According to r2SCAN, Nd₂Cu₃Ga₅ (space group #115) has a formation energy per atom of -0.54 eV atom⁻¹.

According to r²SCAN+rVV10, ScRhIn (space group #189) has a formation energy per atom of -0.76 eV atom⁻¹.

At the r2SCAN level, Fe2CrGe (space group Fm-3m) shows a formation energy per atom of 0.12 eV atom⁻¹.

According to r²SCAN+rVV10, Cs₆K₇ (space group #194) has a formation energy per atom of 0.00 eV atom⁻¹.